First-principles data

According to SevenNet-l3i5 (machine-learned potential), GaAlO<sub>3</sub> [R3c] has an energy difference ΔE with respect to the R-3 ordered configuration of 2.663 meV per atom.